DFT results

We ran PBE on Hg<sub>3</sub>MgO<sub>2</sub>S<sub>2</sub> (P3m1, trigonal) (remark: doubtful: the cell and its end members may not have kept one structure) and found that its energy of mixing ΔE<sub>mix</sub> (reference states: MgHg<sub>3</sub>O<sub>4</sub> and MgHg<sub>3</sub>S<sub>4</sub>, both in space group P3m1) is 74.90 meV atom⁻¹.